First-principles data

| formula | space group | system | functional | remark | result |
|---|---|---|---|---|---|
| CuAl2-type iron distannide | - | rhodium substitutional on tin, 1/16 substitution | hybrid DFT (HSE06) | not the ground state | density of states within about 0.4 eV of the Fermi level 0.327 states/eV per atom; spin polarisation near the Fermi level -11.80 %; net spin moment of the cell 18.76 μB; largest spin moment on one atom 2.736 μB |
| In3 Mg1 Rh4 | I4/mmm | - | DFT (r2SCAN) | - | density of states within about 0.4 eV of the Fermi level 0.246 states/eV per atom |
| Nb1 S3 Se5 W3 | Pm | neutral sulfur vacancy defect (site 3 of 3), supercell size: 24 atoms | hybrid DFT (HSE06) | doubtful: the k-mesh, or the interpolation on it, may be too coarse | density of states within about 0.4 eV of the Fermi level 0.205 states/eV per atom |
| Ce1 Mn1 Si1 | P4/nmm | neutral manganese-on-silicon antisite defect, supercell size: 24 atoms | hybrid DFT (HSE06) | - | density of states within about 0.4 eV of the Fermi level 0.720 states/eV per atom |